First-principles data

With r²SCAN, we obtain for F on O's site next to Ti on Hf's site in monoclinic HfO2 (space group P21/c) (charge +1, on the O site with 3 Hf at 2.04 to 2.14 Å, atom: F with 1 Ti at 2.14 Å, 2 Hf at 2.18 to 2.27 Å and 6 O at 2.48 to 2.76 Å, part of the defect) a net Bader charge on F in the ground state of -0.78 e.